{"compound": "Cd4S3O", "space_group": "P-43m", "method": "optB88-vdW", "remark": "doubtful: it includes the strain energy of another functional's geometry", "energy relative to the composition-weighted average of CdO and CdS in their F-43m forms [meV per atom]": 37.94}